Calculated properties

KSmSe2 (R-3m) was studied in DFT (PBEsol), where its volume equals 29.5 Å³ per atom.

Within HISS, Hf2Ta2CN3 (P3m1) is found to have a volume of 11.1 Å³ per atom.

Within DFT-LDA, AlIn2Se2S2 (C2/m) is found to have a volume of 21.1 Å³ per atom.

Within vdW-DF2, Li2ZnSnSeTe3 (Cm) is found to have a volume of 32.1 Å³ per atom.